{"formula": "kesterite MgCu2SnS4", "xc": "optB88-vdW", "hole conductivity effective mass (directional harmonic mean) [m_0]": 0.296}
{"formula": "InFe3O6", "sg": "R3", "xc": "DFT (PBEsol)", "hole conductivity effective mass (directional harmonic mean) [m_0]": 1.818, "largest local magnetic moment (spin contribution) [μ_B]": 3.538}